DFT results

Calculations on Cu on Y's site in cubic Y2O3 (Ia-3) (charge -1, spin 1/2, on the Y site with 6 O at a mean 2.28 Å, about C1 symmetry, nucleus: Y with 6 O at 2.24 to 2.37 Å, 4.06 Å from the atom with the most spin) with PBEsol on HSE06 geometries (remark: hardly checked against measurements for such a metal; the isotropic part lacks core polarization) yield an isotropic HFCC of ⁸⁹Y of -1.75 MHz and a ⁸⁹Y dipolar hyperfine coupling constant T (A∥ = A_iso + 2T) of -0.39 MHz.